Calculated properties

1. LaRuAsF in P4/nmm: r²SCAN interband ε_2 at 3 eV 6.7, interband ε_2 at 5 eV 8.6
2. Ca3Pd4In2 in C2/m: r²SCAN distance between the nearest palladium and indium atoms 2.68 Å, distance between the nearest calcium and palladium atoms 2.96 Å
3. U4Tc7Si6 in Im-3m: r²SCAN net magnetic moment μ 0.16 Bohr magnetons per atom
4. Ge4As2Te7 in R-3m: HSE06 computed E_g (direct) 0.43 eV, computed band-gap energy (incl. SOC) 0.18 eV, computed SOC-corrected minimum direct gap 0.18 eV
5. Rb3HgPd2F9 in P-3m1: r²SCAN shifted to the HSE06 gap refractive index for 589 nm light polarised normal to the c axis 1.87, refractive index along the c axis at 589 nm 1.90
6. Mg3ZnS4 in P-43m: r²SCAN mean Mg Bader volume 6.3 Å³, mean Zn Bader volume 13.6 Å³, mean S Bader volume 35.6 Å³
7. τ-Ni20AlB14: r²SCAN absorption cross section per particle volume (C_abs/V) for a small sphere immersed in water, 400 to 700 nm 20 μm²/μm³, absorption cross section per particle volume (C_abs/V) for a small sphere immersed in water, 700 to 1350 nm 5.7 μm²/μm³
8. La2Cu2Sn in Cmmm: r²SCAN Drude plasma frequency 3.60 eV, Fermi-surface rms average of v_F 4.19 ×10⁵ m/s, resistivity–mean free path product (ρλ) 17.0 ×10⁻¹⁶ Ω m², plasma frequency along the direction where it is lowest 2.94 eV, largest principal plasma frequency 4.63 eV, ρ_0λ along the best axis 11.1 ×10⁻¹⁶ Ω m²
9. Sr5Cd3 in I4/mcm: r²SCAN worst-axis ρ_0λ 61.9 ×10⁻¹⁶ Ω m²
10. Pd5AuAl6 in Cmmm: r²SCAN D(E_F) 0.27 per eV per atom
11. FrCoF4 in P-1: r²SCAN+U density-of-states mass of conduction electrons 30 mₑ, 300 K effective density of conduction-band states N_C 4e+21 cm⁻³, energy separation to the next conduction band of the same spin 0.03 eV, hole eff. mass 45 mₑ, valence band DOS mass 19 mₑ, effective density of states for holes at T = 300 K 2.1e+21 cm⁻³
12. In2IrO6 in P42/mnm: r²SCAN net magnetic moment μ 0.00 Bohr magnetons per atom